At the DFT (r2SCAN) level, the (110) surface of Pt5Ni4Cu (P4/mmm) (7.6 Å film) shows a work function of 5.1 eV. According to hybrid DFT (HSE06), LiPVO4F (P-1) has a calculated gap between filled and empty levels of 3.097 eV and a largest spin moment on one atom of 1.667 μB. According to DFT-PBEsol, Pb(Ag) (5-fold site) in triclinic silver chromium oxide Ag₂Cr₂O₇ (#2) (on 1 of 8 sublattice sites) has a calculated widest gap near the Fermi level of 1.139 eV and a calculated gap between filled and empty levels of 0.000 eV. According to hybrid DFT (HSE06), the monoclinic Au-Ag compound Au₅Ag₂(001) surface (#15) (slab thickness = 7.5 Å) has a work function of 4.6 eV. According to PET-OMAD-S (machine-learned potential), orthorhombic Ca-Y-Au compound Ca₂YAu₃ (#65) has a volume of 23 Å³ per atom. According to hybrid DFT (HSE06), the monoclinic ThTlTe₂Br(100) surface (#11) (slab thickness = 9.1 Å) has an electron affinity of 4.2 eV. According to r2SCAN+SOC, the trigonal InB₂P₂As(112̄0) surface (#156) (slab thickness = 5.2 Å) (remark: doubtful: it includes the strain energy of another functional's geometry) has a surface energy of 0.6 J/m². According to r2SCAN+SOC, Li(Mg) in tetragonal strontium magnesium iridium germanide Sr₂MgIr₄Ge₃ (#115) (on 1 of 4 sublattice sites) has a density of states within about 0.4 eV of the Fermi level of 0.367 states/eV per atom. According to DFT-PBEsol, neutral V(Ti) in hexagonal titanium iridium germanide TiIrGe (#190) (supercell of 36 atoms) has a density of states within about 0.4 eV of the Fermi level of 0.518 states/eV per atom. At the hybrid DFT (HSE06) level, monoclinic In₃GaAl₄Sb₃As₅ (#6) shows a density of 4.818 g/cm³, a mean distance to the nearest neighbour of 2.537 Å, a lattice constant a of 7.365 Å, a lattice constant b of 4.256 Å, a lattice constant c of 14.09 Å and a β of the conventional cell of 99.88 °. At the DFT (LDA) level, tetragonal scandium nickel aluminum germanide Sc₂NiAl₄Ge₂ (#139) (remark: doubtful: it includes the strain energy of another functional's geometry) shows a formation energy of -0.6 eV per atom. At the MACE-MPA-0 (machine-learned potential) level, a neutral Be vacancy (site 2 of 3) in Be12Au (I4/mmm) (52-atom cell, Au-rich) shows a formation energy of 0.2 eV.